First-principles data

formula & space group & case & method & result \\
\hline
Al1 N2 Sc1 & No. 123 & under uniaxial strain of +1% in the [100] direction & RPBE & total energy per atom referenced to zero strain 1.173 meV per atom; σ (uniaxial, tension positive) 3.820 GPa \\
N3 W4 & No. 139 & at a pressure of 4 GPa & DFT (r2SCAN) & unit cell dimension a 4.232 angstrom; c-axis length 8.628 angstrom; ρ 16.71 g/cm³; nearest-neighbor distance averaged over all atoms 2.124 angstrom; distance from nitrogen to the closest atom in its first coordination shell 2.116 angstrom; maximum distance from N to its first-shell neighbors 2.157 angstrom \\
AgCu2Sn & R3m & - & DFT (PBEsol) & unit cell dimension a 4.431 angstrom; c-axis length 21.81 angstrom; ρ 9.501 g/cm³; nearest-neighbor distance averaged over all atoms 2.615 angstrom \\
Sb2Se3 & - & sheet & DFT (PBE) & unit cell dimension a 4.038 angstrom; lattice parameter b 10.51 angstrom; nearest-neighbor distance averaged over all atoms 2.698 angstrom; thickness t measured between outermost atomic centres 5.869 angstrom \\